Computed values

[harmonic transition-state theory on rev-vdW-DF2] breakup of surface-bound SiClI3 into surface-bound SiI3 and Cl fragments on (021)-oriented, Si-terminated C49 TiSi2 (crystal axes chosen so that a < c < b) (remark: this method missed its lab check on barriers; the surface itself rearranges; an adsorbate has partly split; the path may rise further; only an estimate, as no saddle converged; further bonds break past the saddle): log10 of the site-normalized backward rate constant in s⁻¹ at unit coverages, 300 °C = -4.1